First-principles data

BaLa3O3 (P4/nmm)
functional: DFT (r2SCAN)
magnetic moment per atom: 0.19 Bohr magnetons per atom

Ni2VGe (P63/mmc)
functional: DFT (PBEsol)
magnetic moment per atom: 0.00 Bohr magnetons per atom